With MACE-MPA-0 (machine-learned potential), we obtain for Ca3Sc3Ge2TaO14 [No. 150] (remark: without LO-TO splitting) a highest Γ-point phonon frequency of 734 1/cm.

Calculations on MgMnSi [P4/nmm] (+2.4% uniaxial strain along [001]) with PET-OMat-S (machine-learned potential) yield an average volume per atom of 15.7 A^3/atom.

Calculations on Ga2Au2Pd3 [No. 12] with PET-OMAD-S (machine-learned potential) yield a lowest q = 0 optical phonon frequency ν_opt (minus sign if imaginary) of 69.76 1/cm.

Calculations on TaCu3 [Fm-3m] with LDA yield a N(E) within ~0.2 eV of EF of 0.365 states/eV per atom and an average band velocity magnitude at EF of 4.491 10⁵ m/s.

With r²SCAN, we obtain for TaHfZr2C2N2 [No. 12] a N(E) within ~0.4 eV of EF of 0.282 states/eV per atom.

With GGA-PBEsol, we obtain for MoO2 [Pa-3] a net magnetization of 0.61 μB/atom.

Calculations on BaTa2S6 [C2/m] (+2% biaxial strain in the (100) plane) with r²SCAN yield an average volume per atom of 27.8 A^3/atom.

Calculations on TiGaInScO6 [No. 146] with r²SCAN yield a net magnetization of 0.10 μB/atom.

With PET-OMAD-S (machine-learned potential), we obtain for HfTa3Si2C6 [P3m1] (remark: without LO-TO splitting) a highest Γ-point phonon frequency of 792 1/cm.

With GGA-PBEsol, we obtain for sodium metathioantimonite [No. 12] ((001)-plane biaxial strain: +3%) an average in-plane normal stress (+ tensile, − compressive) of 2.691 GPa.

Calculations on CdNa2GeO4 [No. 82] with LDA yield a hole conductivity effective mass (directional harmonic mean) of 2.774 m_0.

Calculations on ZrKRbCl6 [No. 82] with r²SCAN yield a calculated band gap of 4.10 eV.